PBE gives LiAg (space group P4/mmm) (remark: doubtful: the cell and its end members may not have kept one structure) a mixing energy relative to Li and Ag in the Fm-3m structure of -226.5 meV/atom.